We ran transition-state theory on r2SCAN+rVV10 on the etch step (*O)3SiF + Cl2(g) → (*O)2SiClF + *OCl (Cl2 breaking the Si-O back bond) on (101) surface of α-cristobalite SiO2 with a single-silanol density of 4.9 nm⁻² (in-plane cell area of 1.63 nm²) (remark: this method missed its lab check on barriers; a lower path may exist) and found that its log₁₀ of the barrier-crossing rate (s⁻¹ per free site) from the gas phase at 25 °C and 1 Torr is -47.8, its log₁₀ of the barrier-crossing rate (s⁻¹ per free site) from the gas phase at 250 °C and 1 Torr is -26.2, its log₁₀ of the barrier-crossing rate (s⁻¹ per free site) from the gas phase at 600 °C and 1 Torr is -14.5, its log10 of the elementary-step rate constant in s⁻¹ from the adsorbed state at T = 25 °C is -43.9, its log10 of the elementary-step rate constant in s⁻¹ from the adsorbed state at T = 250 °C is -19.7 and its log10 of the elementary-step rate constant in s⁻¹ from the adsorbed state at T = 600 °C is -6.9.